Computed values

Mo3Si (space group Pm-3n), S at an interstitial site, sulfur in its most stable position, adjacent to 1 Si and 4 Mo, off-site displacement of host Si, uptake from H2S with H2 evolution | r2SCAN meta-GGA (remark: not checked against measurements) | solution energy (without zero-point energy): 5.88 eV | solution energy (with zero-point energy): 5.82 eV
monoclinic ZrO2 (space group P21/c), Rh on Zr's site, charge +1, spin 1, about C1 symmetry, nucleus: O with 1 Rh at 1.91 Å and 2 Zr at 2.13 to 2.14 Å, 1.91 Å from the atom with the most spin, mean of 2 alike | PBEsol on HSE06 geometries | isotropic ¹⁷O hyperfine coupling a: -3.83 MHz | axial ¹⁷O hyperfine coupling b (A∥ = a + 2b): -8.82 MHz | quadrupole coupling eQVzz/h of ¹⁷O: -5.72 MHz | net spin on the atom (in its Voronoi cell): 0.107 electrons
amorphous ternary oxide containing gallium and zinc in a mole ratio of 2 to 1, Ga atom (bonded to 4 O; 3.72 Å from the defect) at interstitial H (charge +1; as a hydroxyl; nearest metals Zn at 2.4 Å, Zn at 2.5 Å, Ga at 2.6 Å, Zn at 2.7 Å and Ga at 3.0 Å) | HSE06 on r2SCAN geometries (remark: such values missed their lab check; a learned potential made the glass; includes a lasting rearrangement of the glass) | quadrupole coupling C_Q of ⁷¹Ga: -21.1 MHz
AlN(0001)-(2×2) with N_ad atoms on an otherwise H-covered surface, reaction C2H5* + H* → C2H6(g) (recombinative desorption) at an adatom and the nearest rest atom (N-C2H5 and Al-H), in-plane supercell area 1.00 nm² | r2SCAN+rVV10 (remark: this method missed its lab check on barriers; a lower path may exist) | activation barrier: 3.81 eV | reverse barrier (from the adsorbed products): 2.38 eV
Rh(100) slab, initially bare, with S surface coverage of 3.5 atoms per square nanometre, removal of one surface atom as Rh(g), 1.15 nm² slab cell | RPBE//r2SCAN+rVV10 (remark: not checked against measurements; an upper bound) | removal energy (at the easiest site found, with any ligands taken from the surface): 5.73 eV
hafnon (HfSiO4), Ta at an interstitial site | r2SCAN meta-GGA (remark: the spin is unsure; a lower state may be missing; this charge state isn't settled) | local moment on the Ta atom (charge +4, in its PAW sphere): 0.53 μB | local moment on the Ta atom (charge +2, in its PAW sphere): 0.58 μB | local moment on the Ta atom (charge 0, in its PAW sphere): 0.63 μB | local moment on the Ta atom (charge -2, in its PAW sphere): 0.59 μB | local moment on the Ta atom (charge -4, in its PAW sphere): 0.47 μB
gas-phase silylation Cu(iPr-amd) + SiH2Cl2 → Cu(SiHCl2) + HiPr-amd, HiPr-amd: N,N'-diisopropylacetamidine, iPr-amd: N,N'-diisopropylacetamidinate | transition-state theory with Eckart tunneling on ωB97M-V//ωB97X-D3(BJ) (remark: not checked against measurements; overstated, as the saddle lies below the reactants; the pair may be trapped as a complex) | log10 of the rate constant in cm³ molecule⁻¹ s⁻¹ (100 °C, high-pressure limit): -12.9 | log10 of the rate constant in cm³ molecule⁻¹ s⁻¹ (200 °C, high-pressure limit): -13.4 | log10 of the rate constant in cm³ molecule⁻¹ s⁻¹ (300 °C, high-pressure limit): -13.8 | log10 of the rate constant in cm³ molecule⁻¹ s⁻¹ (400 °C, high-pressure limit): -13.9
clean InP(110), surface P atom (bonded to 3 In, and to Ti of the adsorbate; 0.2 Å below the adsorbate-free surface's top heavy atom) beside the adsorbed product of the step Ti(NMe2)4 → Ti(NMe2)3* + NMe2*, θ = 0.68 nm⁻² | PBEsol ΔSCF on r2SCAN+rVV10 geometries (remark: its lab check passed, but had no case like this; the product may have lower forms) | core-level P 2p3/2 binding energy (from the vacuum level of the adsorbate-free surface, calibrated to one measured line): 133.55 eV | core-level P 2p3/2 binding-energy shift (relative to the substrate's own line): 0.05 eV
one Cd atom on a free-standing trigonal-prismatic (1H) MoTe2 monolayer lacking one Te atom in the upper face and the Te atom directly beneath it | HSE06+rVV10 on r2SCAN+rVV10 geometries (remark: the same calculation in r2SCAN+rVV10 missed its lab check; may not be converged) | energy relative to the free atom (at the transition state for passing through): -0.39 eV | energy relative to an adatom on the pristine sheet (at the transition state for passing through): -0.11 eV
gas-phase formation of RhBrCl2 and HCl from RhCl3 and HBr by protonolysis | transition-state theory with Eckart tunneling on ωB97M-V//ωB97X-D3(BJ) (remark: this method missed its lab check on rates; a ground state's spin is unsure; overstated, as the saddle lies below the reactants) | log10 of the reaction probability per collision (100 °C, high-pressure limit): -1.0 | log10 of the reaction probability per collision (200 °C, high-pressure limit): -1.5 | log10 of the reaction probability per collision (300 °C, high-pressure limit): -1.9 | log10 of the reaction probability per collision (400 °C, high-pressure limit): -2.1
isolated Re adatom on Al(111) | r2SCAN+rVV10 (remark: functionals disagree on its spin) | distance to the nearest Al atom (at the easiest hop's saddle): 2.32 Å | height above the clean surface's outermost atom (at the easiest hop's saddle): 1.45 Å | magnitude of its Hirshfeld spin moment (at the easiest hop's saddle): 1.02 μB
H3O⁺-mediated Ga–O bond hydrolysis in GaF2(H2O)–OGa(OH)2(H2O) (Ga2O3 cluster model) in aqueous solution, reactants plus 3 explicit H2O, etchant conc. 1 M, hydrolysis route | LC-ωPBE-D3(BJ)/SMD//B3LYP-D4 (remark: this method missed its lab check; the metal has fewer neighbors than in many solids, so may react far more easily than its film; the metal may hold too few waters; ωB97M-V's barriers on metals are below measured ones; forms with a further bridge, which can be much lower, were left out) | Gibbs energy barrier at 25 °C (largest rise from the reactants or any minimum reached first): 46.6 kJ/mol | log10 of the Eyring rate per bond in s⁻¹ (25 °C, 1 mol/L of etchant): 4.6
amorphous phosphosilicate with a 1:8 phosphorus-to-silicon atom ratio (represented by Si32P4O74), reaction Si-O + CH3OH → Si-OCH3 + H-O of one molecule with one Si-O bond, representative scissile bond of 1.61 Å, attacked Si center 4-fold coordinated by O, departing O 2-fold by Si with a bond angle of 162° | r2SCAN+rVV10 (remark: the glass is a bond-switching model) | zero-point correction to the energy of the molecule beside the bond before it reacts (relative to the free gas and the empty glass): 0.05 eV | zero-point correction to the transition-state energy (relative to the free gas and the empty glass): 0.01 eV | zero-point correction to the reaction energy (from the free gas and the empty glass): 0.07 eV
HfO2, tetragonal, S.G. P42/nmc, cation sites 6.25% Si and 6.25% Ti, cell and ions relaxed to zero stress, single Hf28Si2Ti2O64 SQS cell | HSE06 hybrid DFT (remark: the same calculation in r2SCAN+rVV10 missed its lab check; the tetragonal cell is distorted, and is tetragonal only on average; the cell is held, and may deform if free) | mean static permittivity (at fixed strain): 38.5 | lowest principal static permittivity (at fixed strain): 18.3 | middle principal static permittivity (at fixed strain): 46.2 | highest principal static permittivity (at fixed strain): 50.8
reaction of the SiGe model cluster Ge(SiH3)2(OH)-SiH3 with OH⁻ and N(CH3)4⁺ in water that breaks the Ge–Si bond, reactants plus 3 explicit H2O, preformed etchant complex conc. 1 M, associative mechanism | PBE0-D3(BJ)/SMD//B3LYP-D4 (remark: this method missed its lab check) | Gibbs energy of the reactant complex relative to the separated reactants (25 °C): 1.9 kJ/mol | Gibbs energy of the first transition state relative to the separated reactants (Ge-O forms and H transfer, 25 °C): 31.4 kJ/mol | Gibbs energy of the first intermediate relative to the separated reactants (adduct, 25 °C): 26.1 kJ/mol | Gibbs energy of the second intermediate relative to the separated reactants (with the bond broken and a new group on the center, 25 °C): 73.3 kJ/mol | Gibbs energy of the third transition state relative to the separated reactants (H transfer, 25 °C): 82.1 kJ/mol | Gibbs energy of the product complex relative to the separated reactants (25 °C): 8.9 kJ/mol
MgO (space group Fm-3m), Ti on Mg's site, charge 0, spin 1, about C2h symmetry, nucleus: Ti with 6 O at 2.14 to 2.19 Å, part of the defect and with the most spin | PBEsol on HSE06 geometries (remark: transition-metal guests' couplings missed their lab check; much of the isotropic part may be the PAW potential's error; the orbital term is left out, and may be large) | isotropic ⁴⁷Ti hyperfine coupling a: 30.2 MHz